Within r²SCAN, SrGa2B2O7 (No. 63) is found to have a theoretical density of 4.29 g/cm3, a ΔE vs. competing phases of 5 meV/atom and an atomisation energy per atom of 5.88 eV/atom.
Within r2SCAN+rVV10, ZnGa4Sb4Te (No. 160) is found to have a theoretical density of 5.60 g/cm3, a ΔE vs. competing phases of 13 meV/atom and an atomisation energy per atom of 3.01 eV/atom.
Within r²SCAN, ordered SnTe0.875Se0.125 (No. 160) is found to have a theoretical density of 6.16 g/cm3, a ΔE vs. competing phases of 9 meV/atom and an atomisation energy per atom of 3.06 eV/atom.
Within r²SCAN, SrMn4O8 (No. 12) is found to have a theoretical density of 4.05 g/cm3, a ΔE vs. competing phases of 31 meV/atom and an atomisation energy per atom of 5.12 eV/atom.
Within r2SCAN+rVV10, InAsSe (P-1) is found to have a theoretical density of 5.42 g/cm3, a ΔE vs. competing phases of 36 meV/atom and an atomisation energy per atom of 3.22 eV/atom.
Ag2HgSiSe3S (No. 31) was studied in r2SCAN+rVV10, where its theoretical density equals 6.04 g/cm3, its ΔE vs. competing phases equals 31 meV/atom and its atomisation energy per atom equals 3.22 eV/atom.
HoMnGe (No. 62) was studied in r²SCAN, where its theoretical density equals 8.30 g/cm3, its ΔE vs. competing phases equals -18 meV/atom and its DOS at the Fermi level equals 0.82 per eV per atom.
Within r2SCAN+rVV10, 2H-MoSe2 (P63/mmc) is found to have a theoretical density of 6.72 g/cm3, a ΔE vs. competing phases of 6 meV/atom and an atomisation energy per atom of 4.55 eV/atom. Measurements on it find a density of 6.9 g/cm³ and a cohesive energy of 4.55 eV per atom (heats of formation).
Within r²SCAN, La2Ni4ZnSi3 (No. 115) is found to have a theoretical density of 6.75 g/cm3, a ΔE vs. competing phases of 6 meV/atom, an atomisation energy per atom of 4.88 eV/atom and a DOS at the Fermi level of 0.55 per eV per atom.
Ni18MnO20 (I4/mmm) was studied in r2SCAN+U, where its theoretical density equals 6.52 g/cm3 and its ΔE vs. competing phases equals 6 meV/atom.
alpha-MgPd3 (No. 139) was studied in r²SCAN, where its theoretical density equals 9.39 g/cm3, its ΔE vs. competing phases equals -9 meV/atom, its atomisation energy per atom equals 3.97 eV/atom and its DOS at the Fermi level equals 0.94 per eV per atom.
scandium tellurate (No. 136) was studied in r²SCAN, where its theoretical density equals 4.90 g/cm3, its ΔE vs. competing phases equals 11 meV/atom and its atomisation energy per atom equals 5.73 eV/atom.